Simulation summary

Bi4Sb2TeS8, two-dimensional (2D) nanosheet by HSE06@PBE => CBM depth below vacuum 4.90 eV